Simulation summary

* wurtzite GaN, sulfur–vacancy complex (S_N–V_Ga), net magnetization 1 μB (q = -1), 0 μB (q = -2): DD-r2SCAN (remark: such values missed their lab check) energy released on relaxing charge state -1 from the equilibrium geometry of charge state -2 to its own 0.62 eV, Huang–Rhys factor in charge state -1, starting from the geometry of charge state -2 14, ħΩ (charge -1, -1/-2 configuration coordinate) 38 meV, energy released on relaxing charge state -2 from the equilibrium geometry of charge state -1 to its own 0.66 eV, Huang–Rhys factor in charge state -2, starting from the geometry of charge state -1 14, ħΩ (charge -2, -1/-2 configuration coordinate) 41 meV
* ordered Hf0.5Zr0.5O2 (Pc, monoclinic), yttrium–hydrogen complex (Y_Zr–H_i), net magnetization 0 μB (q = 0), 1 μB (q = -1): HISS (remark: one charge is never the lowest (negative U); such values missed their lab check) energy released on relaxing charge state 0 from the equilibrium geometry of charge state -1 to its own 1.21 eV, Huang–Rhys factor in charge state 0, starting from the geometry of charge state -1 21, ħΩ (charge 0, 0/-1 configuration coordinate) 52 meV, ħΩ (charge -1, 0/-1 configuration coordinate) 48 meV
* B1 MgO, oxygen self-interstitial (O_i), net magnetization 0 μB (q = 0), 1 μB (q = -1): DD-r2SCAN (remark: a lower electronic state was found; one charge is never the lowest (negative U); such values missed their lab check) energy released on relaxing charge state 0 from the equilibrium geometry of charge state -1 to its own 3.41 eV, Huang–Rhys factor in charge state 0, starting from the geometry of charge state -1 31, ħΩ (charge 0, 0/-1 configuration coordinate) 116 meV, ħΩ (charge -1, 0/-1 configuration coordinate) 77 meV, luminescence band width at 0 K for capture of a hole by the defect with charge -1 0.98 eV
* cubic GaAs, arsenic self-interstitial (As_i), total magnetization (μB): 1 for q = 0, 0 for q = -1, metastable minimum for q = 0: HSE06 (remark: such values missed their lab check) energy released on relaxing charge state 0 from the equilibrium geometry of charge state -1 to its own 0.30 eV, Huang–Rhys factor in charge state 0, starting from the geometry of charge state -1 36, ħΩ (charge 0, 0/-1 configuration coordinate) 8 meV, energy released on relaxing charge state -1 from the equilibrium geometry of charge state 0 to its own 0.30 eV, Huang–Rhys factor in charge state -1, starting from the geometry of charge state 0 23, ħΩ (charge -1, 0/-1 configuration coordinate) 12 meV
* wurtzite AlN (P6_3mc, hexagonal), molybdenum dopant on an aluminum site (Mo_Al), net magnetization 2 μB (q = +1), 1 μB (q = 0): HSE06 (remark: the spin is unsure; such values missed their lab check) energy released on relaxing charge state +1 from the equilibrium geometry of charge state 0 to its own 0.75 eV, Huang–Rhys factor in charge state +1, starting from the geometry of charge state 0 17, ħΩ (charge +1, +1/0 configuration coordinate) 36 meV, energy released on relaxing charge state 0 from the equilibrium geometry of charge state +1 to its own 0.74 eV, Huang–Rhys factor in charge state 0, starting from the geometry of charge state +1 17, ħΩ (charge 0, +1/0 configuration coordinate) 37 meV
* diamond cubic Si, germanium–tellurium complex (Ge_Si–Te_Si), net magnetization 1 μB (q = +1), 0 μB (q = 0): r2SCAN (remark: depends on the cell's size; such values missed their lab check) energy released on relaxing charge state +1 from the equilibrium geometry of charge state 0 to its own 0.01 eV, Huang–Rhys factor in charge state +1, starting from the geometry of charge state 0 0.43, ħΩ (charge +1, +1/0 configuration coordinate) 28 meV, energy released on relaxing charge state 0 from the equilibrium geometry of charge state +1 to its own 0.01 eV, Huang–Rhys factor in charge state 0, starting from the geometry of charge state +1 0.41, ħΩ (charge 0, +1/0 configuration coordinate) 27 meV
* corundum (Al2O3), molybdenum dopant on an aluminum site (Mo_Al), net magnetization 3 μB (q = 0), 2 μB (q = -1): HSE06 (remark: such values missed their lab check) energy released on relaxing charge state 0 from the equilibrium geometry of charge state -1 to its own 1.24 eV, Huang–Rhys factor in charge state 0, starting from the geometry of charge state -1 16, ħΩ (charge 0, 0/-1 configuration coordinate) 66 meV, energy released on relaxing charge state -1 from the equilibrium geometry of charge state 0 to its own 1.09 eV, Huang–Rhys factor in charge state -1, starting from the geometry of charge state 0 15, ħΩ (charge -1, 0/-1 configuration coordinate) 63 meV
* zincite (ZnO), gold dopant on a zinc site (Au_Zn), net magnetization 1 μB (q = 0), 0 μB (q = -1): HSE06 (remark: such values missed their lab check) energy released on relaxing charge state 0 from the equilibrium geometry of charge state -1 to its own 0.77 eV, Huang–Rhys factor in charge state 0, starting from the geometry of charge state -1 29, ħΩ (charge 0, 0/-1 configuration coordinate) 22 meV, energy released on relaxing charge state -1 from the equilibrium geometry of charge state 0 to its own 0.90 eV, Huang–Rhys factor in charge state -1, starting from the geometry of charge state 0 41, ħΩ (charge -1, 0/-1 configuration coordinate) 18 meV